Calculated properties

crystal & symmetry & case & method & remark & result \\
\hline
SmYO2Br2 & Imma & +1% biaxial strain in the (001) plane & rVV10 & - & volume 20.8 Å³/atom \\
Na$_{3}$LiH$_{4}$Se$_{4}$ & P1 & - & r²SCAN & doubtful & hole mass (harmonic mean over directions) 1.181 m_e \\